Within r2SCAN, interstitial O near the Si(111)/SiO₂ interface (0.5 Å into the Si from interface 2, bonded to 2 Si at charge 0, bonded to 2 Si at charge -2) (remark: one site in one model; shallow levels aren't counted) is found to have a defect charge stable across the Si bandgap of 0.00 e.